1. amorphous phase of InGaZnO₄ (270 K/ps quench), Ga atom (bonded to 4 O; 3.24 Å from the defect) at interstitial H (charge -1; as a hydroxyl; nearest metals In at 2.7 Å, In at 2.8 Å, Ga at 3.2 Å, In at 3.5 Å and Zn at 3.5 Å): r2SCAN (remark: not checked against measurements; a learned potential made the glass; it may ionize in a larger cell; metals trap two of the electrons, and in HSE06 such forms are almost never as stable as charge +1; without the cell's charged background, about 0.2 eV higher per unit of positive charge; with the core hole its sign may differ) Ga 1s XPS binding energy shift (initial-state approximation) referenced to the mean of all Ga sites in the defect-free film -0.14 eV, initial-state Ga 1s core-level binding energy shift relative to the same atom in the defect-free structure -0.11 eV
2. reaction Ru(PhEt)(chd)* → Ru(chd)* + PhEt* on Ru(0001) precovered with 5.0 O per nm², 1.59 nm² cell, PhEt: ethylbenzene, chd: 1,3-cyclohexadiene: harmonic transition-state theory on RPBE//rev-vdW-DF2 (remark: any barrier to entering the layer is left out; DFT didn't follow the whole path; the saddle is mainly another motion than the bond's breaking; may be too fast, as any rise to the separated fragments isn't counted) log10 of the reactive uptake coefficient at 300 °C, excluding site blocking by the layer -22.6